With HSE06 on r²SCAN geometries, we obtain for a Ga atom (bonded to 5 O at 1.83 to 2.08 Å) in amorphous Ga-Zn oxide (Ga:Zn = 2:1) (defect-free, quenched sample 3) (remark: such values missed their lab check; a learned potential made the glass) a quadrupole interaction constant C_Q of the ⁷¹Ga nucleus of -18.0 MHz. With DFT (r2SCAN), we obtain for a Ga atom (bonded to 4 O at 1.81 to 1.85 Å) in amorphous indium gallium oxide with an atomic In:Ga ratio of 3:1 (quenched, defect-free, sample ID 5) (remark: such values missed their lab check; a learned potential made the glass; the sign means little, as η is near 1) a quadrupole interaction constant C_Q of the ⁷¹Ga nucleus of -12.9 MHz and an asymmetry η<sub>Q</sub> of the quadrupole coupling tensor of 0.94. Calculations on a Ga atom (bonded to 5 O; to 4 O without the defect; 3.55 Å from the defect) at an O vacancy holding two H (charge 0; as two H on metals; the missing O was bonded to 1 In and 2 Ga; nearest metals Ga at 2.0 Å, In at 2.0 Å, Ga at 2.4 Å, Ga at 3.0 Å and Ga at 3.2 Å) in amorphous indium gallium oxide with an atomic In:Ga ratio of 1:5 with DFT (r2SCAN) (remark: such values missed their lab check; a learned potential made the glass) yield a quadrupole interaction constant C_Q of the ⁷¹Ga nucleus of 11.2 MHz and an asymmetry η<sub>Q</sub> of the quadrupole coupling tensor of 0.48. Calculations on a Ga atom (bonded to 4 O at 1.81 to 1.89 Å) in amorphous In-Ga-Zn oxide (In:Ga:Zn = 1:4:1) (defect-free, quenched sample 4) with DFT (r2SCAN) (remark: such values missed their lab check; a learned potential made the glass) yield a quadrupole interaction constant C_Q of the ⁷¹Ga nucleus of 18.2 MHz and an asymmetry η<sub>Q</sub> of the quadrupole coupling tensor of 0.40. With HSE06 on r²SCAN geometries, we obtain for a Ga atom (neighbours O at 1.88, 1.88, 1.89 and 1.95 Å; nearest metal Zn at 3.02 Å; 2.27 Å from the defect) at an O vacancy (charge +2; the missing O was bonded to 1 Ga and 2 Zn; nearest metals Ga at 2.3 Å, Zn at 2.4 Å, Zn at 2.9 Å, Ga at 2.9 Å and Ga at 3.1 Å) in amorphous Ga-Zn oxide (Ga:Zn = 1:1) (remark: such values missed their lab check; a learned potential made the glass) a quadrupole interaction constant C_Q of the ⁷¹Ga nucleus of 59.3 MHz and an asymmetry η<sub>Q</sub> of the quadrupole coupling tensor of 0.11. With LAK on r²SCAN geometries, we obtain for a Ga atom (bonded to 5 O; to 4 O without the defect; 3.50 Å from the defect) at an O vacancy holding one H (charge +1; as H on metal; the missing O was bonded to 3 Ga; nearest metals Ga at 1.7 Å, Ga at 1.9 Å, Ga at 2.3 Å, Ga at 3.0 Å and Ga at 3.7 Å) in non-crystalline Ga<sub>2</sub>O<sub>3</sub> (remark: such values missed their lab check; a learned potential made the glass) a quadrupole interaction constant C_Q of the ⁷¹Ga nucleus of -20.8 MHz. With DFT (r2SCAN), we obtain for a Ga atom (bonded to 4 O; to 5 O without the defect; 2.18 Å from the defect) at an O vacancy (charge +2; the missing O was bonded to 1 In, 1 Ga and 2 Zn; nearest metals Zn at 1.9 Å, Ga at 2.2 Å, In at 2.6 Å, Zn at 2.7 Å and Zn at 3.0 Å) in amorphous InGaZnO<sub>4</sub> with a low mass density of 4.75 g cm⁻³ (remark: such values missed their lab check; a learned potential made the glass; includes a lasting rearrangement of the glass) a quadrupole interaction constant C_Q of the ⁷¹Ga nucleus of 22.0 MHz and an asymmetry η<sub>Q</sub> of the quadrupole coupling tensor of 0.47. With DFT (r2SCAN), we obtain for a Ga atom (bonded to 5 O at 1.82 to 2.31 Å) in amorphous gallium zinc oxide with an atomic Ga:Zn ratio of 5:1 (quenched, defect-free, sample ID 4) (remark: such values missed their lab check; a learned potential made the glass) a quadrupole interaction constant C_Q of the ⁷¹Ga nucleus of 23.6 MHz and an asymmetry η<sub>Q</sub> of the quadrupole coupling tensor of 0.23. Calculations on a Ga atom (bonded to 4 O at 1.80 to 1.88 Å) (the highest in coupling of 3 such) in amorphous Ga-Zn oxide (Ga:Zn = 1:2) (defect-free, quenched sample 4) with HSE06 on r²SCAN geometries (remark: such values missed their lab check; a learned potential made the glass) yield a quadrupole interaction constant C_Q of the ⁷¹Ga nucleus of 18.5 MHz. Calculations on a Ga atom (bonded to 4 O; 3.56 Å from the defect) at interstitial H (charge -1; as H on metal; nearest metals Zn at 1.7 Å, Zn at 2.0 Å, In at 2.4 Å, In at 2.8 Å and Ga at 3.6 Å) in amorphous In-Ga-Zn-O (In:Ga:Zn = 2:3:1) with DFT (r2SCAN) (remark: such values missed their lab check; a learned potential made the glass; usually not the lowest form at this charge; includes a lasting rearrangement of the glass) yield a quadrupole interaction constant C_Q of the ⁷¹Ga nucleus of -17.4 MHz and an asymmetry η<sub>Q</sub> of the quadrupole coupling tensor of 0.77. Calculations on a Ga atom (bonded to 4 O at 1.83 to 1.87 Å) (the higher in coupling of 2 such) in amorphous indium gallium oxide with an atomic In:Ga ratio of 1:2 (quenched, defect-free, sample ID 6) with DFT (r2SCAN) (remark: such values missed their lab check; a learned potential made the glass) yield a quadrupole interaction constant C_Q of the ⁷¹Ga nucleus of 15.3 MHz and an asymmetry η<sub>Q</sub> of the quadrupole coupling tensor of 0.43. With LAK on r²SCAN geometries, we obtain for a Ga atom (neighbours O at 1.82, 1.85 and 1.90 Å; H at 1.64 Å; nearest metal Ga at 3.03 Å; 1.64 Å from the defect) at an O vacancy holding one H (charge -1; as H on metal; the missing O was bonded to 1 Ga and 2 Zn; nearest metals Ga at 1.8 Å, Zn at 1.9 Å, Zn at 2.5 Å, Ga at 2.9 Å and Zn at 3.4 Å) in amorphous In-Ga-Zn-O (In:Ga:Zn = 1:3:6) (remark: such values missed their lab check; a learned potential made the glass; it may ionize in a larger cell; metals trap two of the electrons, and in HSE06 such forms are almost never as stable as charge +1) a quadrupole interaction constant C_Q of the ⁷¹Ga nucleus of 16.1 MHz and an asymmetry η<sub>Q</sub> of the quadrupole coupling tensor of 0.56. With HSE06 on r²SCAN geometries, we obtain for a Ga atom (bonded to 4 O at 1.84 to 1.91 Å) in amorphous indium gallium oxide with an atomic In:Ga ratio of 2:1 (quenched, defect-free, sample ID 8) (remark: such values missed their lab check; a learned potential made the glass) a quadrupole interaction constant C_Q of the ⁷¹Ga nucleus of 12.0 MHz. With DFT (r2SCAN), we obtain for a Ga atom (bonded to 5 O at 1.88 to 2.11 Å) in amorphous In-Ga-Zn oxide (In:Ga:Zn = 3:2:1) (defect-free, quenched sample 3) (remark: such values missed their lab check; a learned potential made the glass) a quadrupole interaction constant C_Q of the ⁷¹Ga nucleus of 5.0 MHz and an asymmetry η<sub>Q</sub> of the quadrupole coupling tensor of 0.17. With HSE06 on r²SCAN geometries, we obtain for a Ga atom (bonded to 5 O at 1.83 to 2.26 Å) in amorphous In-Ga-Zn-O (In:Ga:Zn = 1:2:1) (quenched, defect-free, sample ID 6) (remark: such values missed their lab check; a learned potential made the glass) a quadrupole interaction constant C_Q of the ⁷¹Ga nucleus of -18.5 MHz. Calculations on a Ga atom (bonded to 5 O; 3.95 Å from the defect) at interstitial H (charge -1; as a hydroxyl; nearest metals Ga at 2.4 Å, Zn at 2.5 Å, In at 2.6 Å, Zn at 2.8 Å and Zn at 2.8 Å) in amorphous In-Ga-Zn oxide (In:Ga:Zn = 1:3:2) with HSE06 on r²SCAN geometries (remark: such values missed their lab check; a learned potential made the glass; metals trap two of the electrons, and in HSE06 such forms are almost never as stable as charge +1) yield a quadrupole interaction constant C_Q of the ⁷¹Ga nucleus of -15.7 MHz.